DFT results

Within r2SCAN + harmonic transition-state theory, missing O atom near the interface of amorphous La₂O₃ with amorphous SiO₂ (6.1 Å into the amorphous La2O3 from interface 1, total charge +2, reaction: H in the O vacancy + H on a nearby anion → the vacancy + H2) (remark: one path at one site in one model; only H's modes are counted, with one too many at the saddle; no tunnelling; not checked against measurements) is found to have a kinetic isotope effect on the forward rate, hydrogen over deuterium (at 125 °C) of 1.1 and a kinetic isotope effect on the forward rate, hydrogen over deuterium (at 400 °C) of 1.0.

an intact N site in the near-interface region of Si₄O₅N₂ on Si(001) (0.1 Å into the amorphous Si4O5N2 from interface 2, total charge +1, reaction: H in a bond of the channel → H on the interface's N) was studied in r2SCAN + harmonic transition-state theory (remark: one path at one site in one model; the reactants have a lower arrangement; only H's modes are counted; no tunnelling; not checked against measurements), where its kinetic isotope effect on the forward rate, hydrogen over deuterium (at 125 °C) equals 1.9 and its kinetic isotope effect on the forward rate, hydrogen over deuterium (at 400 °C) equals 1.6.

Within r2SCAN + harmonic transition-state theory, Si DB with Si_2O backbonding near the HfO₂/Si(001) interface (0.4 Å into the Si from interface 1, the upper (001) face of Si against HfO2, total charge 0, reaction: Si-H + HF → Si-F + H2) (remark: one path at one site in one model; only H's modes are counted; no tunnelling; not checked against measurements) is found to have a kinetic isotope effect on the forward rate, hydrogen over deuterium (at 125 °C) of 2.3, a kinetic isotope effect on the forward rate, hydrogen over deuterium (at 400 °C) of 1.7, a kinetic isotope effect on the reverse rate, hydrogen over deuterium (at 125 °C) of 1.5 and a kinetic isotope effect on the reverse rate, hydrogen over deuterium (at 400 °C) of 1.7.

an O vacancy near the SiO₂/strained-Si₀.₇₅Ge₀.₂₅(110) interface, strain set by Si (0.1 Å into the Si0.75Ge0.25 from interface 1, total charge 0, reaction: Si-Si + H2O → Si-OH + H-Si) was studied in r2SCAN + harmonic transition-state theory (remark: one path at one site in one model; an end point may not be fully relaxed; only H's modes are counted; no tunnelling; not checked against measurements), where its kinetic isotope effect on the forward rate, hydrogen over deuterium (at 125 °C) equals 4.1, its kinetic isotope effect on the forward rate, hydrogen over deuterium (at 400 °C) equals 2.5, its kinetic isotope effect on the reverse rate, hydrogen over deuterium (at 125 °C) equals 2.1 and its kinetic isotope effect on the reverse rate, hydrogen over deuterium (at 400 °C) equals 1.7.

Within r2SCAN + harmonic transition-state theory, V_N near the Si₃N₄/Al₀.₂₅Ga₀.₇₅N interface on the polar faces of Al₀.₂₅Ga₀.₇₅N (1.4 Å into the amorphous Si3N4 from interface 2, the N face, (000-1), of Al0.25Ga0.75N against Si3N4, total charge +1, reaction: the N vacancy + H2 → 2 H on its cations) (remark: one path at one site in one model; the bonds that change differ from those named; the reactants have a lower arrangement; only H's modes are counted; no tunnelling; not checked against measurements) is found to have a kinetic isotope effect on the forward rate, hydrogen over deuterium (at 125 °C) of 1.9 and a kinetic isotope effect on the forward rate, hydrogen over deuterium (at 400 °C) of 1.8.

a C dangling bond back-bonded to three Si atoms near the interface of SiO₂ on the polar (0001) and (000-1) faces of 4H-SiC (0.8 Å into the 4H-SiC from interface 2, the C face, (000-1), of 4H-SiC against SiO2, total charge 0, reaction: C-H + H2O → C-OH + H2) was studied in r2SCAN + harmonic transition-state theory (remark: one path at one site in one model; a lower spin state wasn't relaxed; only H's modes are counted, with one too many at the saddle; no tunnelling; not checked against measurements), where its kinetic isotope effect on the forward rate, hydrogen over deuterium (at 125 °C) equals 2.6, its kinetic isotope effect on the forward rate, hydrogen over deuterium (at 400 °C) equals 1.7, its kinetic isotope effect on the reverse rate, hydrogen over deuterium (at 125 °C) equals 0.6 and its kinetic isotope effect on the reverse rate, hydrogen over deuterium (at 400 °C) equals 0.9.

Within r2SCAN+rVV10 + harmonic transition-state theory, an O dangling bond with three Hf back bonds close to the interface of amorphous HfO₂ on monolayer MoS₂ (1.4 Å into the amorphous HfO2 from interface 2, total charge 0, reaction: O-H → bare O + H on a nearby anion) (remark: one path at one site in one model; only H's modes are counted; no tunnelling; not checked against measurements) is found to have a kinetic isotope effect on the forward rate, hydrogen over deuterium (at 125 °C) of 3.4, a kinetic isotope effect on the forward rate, hydrogen over deuterium (at 400 °C) of 2.4, a kinetic isotope effect on the reverse rate, hydrogen over deuterium (at 125 °C) of 3.6 and a kinetic isotope effect on the reverse rate, hydrogen over deuterium (at 400 °C) of 2.4.